Computed values

orthorhombic Ti2NbIn(001) surface (Cmcm, no. 63), 9.4 Å film | mBEEF (remark: doubtful: it includes the strain energy of another functional's geometry) | specific surface energy 1.83 J/m^2
Sr3Nb4O12 (Im-3) | OFR2 | DOS within ~0.4 eV of EF 0.176 states/eV per atom
monoclinic LiAg3Ru2O6(010) surface (C2/m, no. 12), 8.9 Å film | r²SCAN | average nearest-neighbor distance ⟨dNN⟩ 1.959 angstrom | film thickness (nucleus to nucleus) 8.759 angstrom | shortest nearest-neighbor distance 1.770 angstrom
tetragonal Nb4WCr3N4 (P4mm, no. 99) | r²SCAN+rVV10 | DOS within ~0.4 eV of EF 0.337 states/eV per atom
tetragonal ordered CsMg0.5Cd0.5Bi (P-4m2, no. 115) | r²SCAN | lattice parameter a 5.039 angstrom | lattice parameter c 9.182 angstrom
Sr2RuRhSi2 (P-4m2), neutral B interstitial, 24-atom cell | HSE | DOS within ~0.4 eV of EF 0.317 states/eV per atom
cubic Ti6PdSb (Pm-3, no. 200) | DFT-LDA | E_f -0.44 eV atom⁻¹
tetragonal CaLa5 (P4/mmm, no. 123), point defect Hf_Ca, 1 in 4 | optB88-vdW | DOS within ~0.4 eV of EF 1.574 states/eV per atom
orthorhombic HfTi2C(100) surface (Cmmm, no. 65), 4.6 Å film | r²SCAN | specific surface energy 1.95 J/m^2
monoclinic Rb3LuSc2Po6 (C2/m, no. 12) | GGA-PBEsol (remark: doubtful: it relaxed to a cell whose proportions differ from the given one's by over 8%) | E_f -1.00 eV atom⁻¹
trigonal ZrTiVN3 (P3m1, no. 156) | r²SCAN | DOS within ~0.4 eV of EF 0.551 states/eV per atom
hexagonal Mn3Sn(10-10) surface (P63/mmc, no. 194), 9.3 Å film | GGA-PBEsol (remark: doubtful) | net magnetic moment μ 0.79 Bohr magnetons per atom